Within r2SCAN meta-GGA, Co2ZnGe in Fm-3m is found to have a density of 9.22 g/cm³, an energy above competing phases of 41 meV/atom, a cohesive energy of 3.73 eV/atom and a states at Fermi level of 0.34 per eV per atom. Within r2SCAN meta-GGA, NaSc3Ti6Ta4NS25 in No. 143 is found to have a density of 3.55 g/cm³, an energy above competing phases of 37 meV/atom, a cohesive energy of 5.28 eV/atom and a states at Fermi level of 0.24 per eV per atom. Sr3Sc4Zn10 in No. 187 was studied in r²SCAN+rVV10, where its density equals 4.68 g/cm³, its energy above competing phases equals 15 meV/atom, its cohesive energy equals 2.67 eV/atom and its states at Fermi level equals 0.58 per eV per atom. MnAs2 in No. 58 was studied in r2SCAN meta-GGA, where its density equals 6.13 g/cm³, its energy above competing phases equals 21 meV/atom, its cohesive energy equals 3.27 eV/atom and its states at Fermi level equals 0.31 per eV per atom. TiW2Au in No. 131 was studied in r2SCAN meta-GGA, where its density equals 15.81 g/cm³, its energy above competing phases equals 375 meV/atom, its cohesive energy equals 5.88 eV/atom and its states at Fermi level equals 0.99 per eV per atom. Within r2SCAN meta-GGA, NiGe in No. 63 is found to have a density of 8.39 g/cm³, an energy above competing phases of 180 meV/atom, a cohesive energy of 4.35 eV/atom and a states at Fermi level of 0.43 per eV per atom. ZnCN2 in P42/mmc (no spin) was studied in r2SCAN meta-GGA, where its density equals 3.39 g/cm³ and its cohesive energy equals 4.76 eV/atom. Within r²SCAN+U, NiMo2O7 in No. 18 is found to have a density of 4.01 g/cm³ and an energy above competing phases of 92 meV/atom. Within r2SCAN meta-GGA, CaHf3O7 in No. 166 is found to have a density of 8.98 g/cm³, an energy above competing phases of 135 meV/atom and a cohesive energy of 7.33 eV/atom. Within r2SCAN meta-GGA, Ni2Ga2Si in P-3m1 is found to have a density of 7.28 g/cm³, an energy above competing phases of 23 meV/atom, a cohesive energy of 4.32 eV/atom and a states at Fermi level of 0.24 per eV per atom. Within r²SCAN+rVV10, Zn2GeO4 in R-3 is found to have a density of 4.80 g/cm³, an energy above competing phases of 47 meV/atom and a cohesive energy of 4.43 eV/atom. When Zn2GeO4 (R-3) is measured, the density is 4.82 g/cm³ (hexagonal). Cs3Ti5O11 in No. 11 was studied in r2SCAN meta-GGA, where its density equals 4.72 g/cm³, its energy above competing phases equals 36 meV/atom, its cohesive energy equals 5.97 eV/atom and its states at Fermi level equals 0.16 per eV per atom.